First-principles data

crystal, space group, method, N(E_F) [per eV per atom]
ordered Sr0.5Ca0.5Si, No. 38, DFT-r2SCAN, 0.31
Ca2RuIrSi2, P-4m2, DFT-r2SCAN, 0.45
Ni5Ga2Sb (nickel gallium antimonide), No. 139, DFT-r2SCAN, 0.46
HfRhAu2 intermetallic, No. 59, DFT-r2SCAN, 0.46
Ni3RhIr, P-1, DFT-r2SCAN, 1.00
Na2NiRhO4 (sodium nickel rhodium oxide), No. 10, r2SCAN+U, 0.34
Ti4Nb2In3, C2/m, DFT-r2SCAN, 0.67
BaAg4Sn intermetallic, No. 216, DFT-r2SCAN, 0.031
β-Pd3Nb, -, DFT-r2SCAN, 0.40
CaMg3Ga4 intermetallic, No. 123, DFT-r2SCAN, 0.32
Rh3IrSn4 intermetallic, No. 6, DFT-r2SCAN, 0.39
Sr4Ga2Si5 (strontium gallium silicide), No. 10, DFT-r2SCAN, 0.32
CaYIrGe2, C2/m, DFT-r2SCAN, 0.34
Mn2NbGa intermetallic, No. 225, DFT-r2SCAN, 0.59
Sr2Zn3Ga, Cm, DFT-r2SCAN, 0.44
Zr6CoZn5 intermetallic, No. 71, DFT-r2SCAN, 0.53
Sc6GeTe5, No. 12, DFT-r2SCAN, 0.64
TiW intermetallic, No. 51, DFT-r2SCAN, 1.09
Pd7Al2Sn intermetallic, No. 139, DFT-r2SCAN, 0.26
Ca2NiIr4Ge3 (calcium nickel iridium germanide), No. 115, DFT-r2SCAN, 0.40
LaMgSn intermetallic, No. 194, DFT-r2SCAN, 0.22
Nb3AlB8 (niobium aluminum boride), No. 191, DFT-r2SCAN, 0.27
Nb2VRu intermetallic, No. 123, DFT-r2SCAN, 0.55
Zr2Ni6Ga intermetallic, No. 164, DFT-r2SCAN, 0.54